BaAlSi (P-6m2), Sr substituting for Ba, 1 in 8; optB88-vdW; electronic DOS in a window of about ±0.4 eV centered on the Fermi energy 0.499 states/eV per atom
Ge (001), 13.0 Å film with H-terminated surfaces; RPBE; calculated minimum vertical band gap 0.717 eV
ordered Ga$_{0.5}$Al$_{0.5}$P (11$\bar{2}$0) (P3m1), 11.5 Å slab; LDA; mean nearest-neighbour distance 2.316 angstrom; film thickness measured between the outermost atomic centers 9.938 angstrom; minimum distance between any two atoms 2.274 angstrom
Si (I-43m); GGA-PBE; unit-cell edge length a 10.10 angstrom
ordered GaTe$_{0.25}$Se$_{0.5}$S$_{0.25}$ (P3m1), In on the Ga site (site 1 of 4), on 1 of 16 sublattice sites; LDA (remark: doubtful: it includes the strain energy of another functional's geometry); energy of substitution 0.44 eV
GaSb (110), 8.8 Å slab; SCAN; IP 4.70 eV; vs lab value: ionisation energy 4.76 eV (single crystal, (110) face, photoelectric threshold)
GeFe2O4 (I41/amd), Sb substituting for Ge, 1 in 4; GGA-PBEsol; energy of substitution 1.81 eV
zinc-blende Si$_{0.5}$Ge$_{0.5}$; GFN1-xTB (tight binding); polycrystalline longitudinal sound velocity 5.958 km s⁻¹; shear sound speed (polycrystalline) 3.283 km s⁻¹; θ$_D$ from elastic constants 382.3 K